DFT results

* CaF2 in Fm-3m, C incorporated on the F sublattice: DD-RSH-CAM C–Ca nearest-neighbour bond length for charge -3 2.20 Å, off-centre displacement of the C atom at charge -3 0.00 Å